HSE06@PBE gives the (110) face of cubic ordered Si₀.₅Sn₀.₅ [#216] (H-terminated 8.6 Å slab) an ionization potential of 4.91 eV.
PBE predicts that trigonal ZrRuP [#157] has a density of states within about 0.4 eV of the Fermi level of 0.532 states/eV per atom.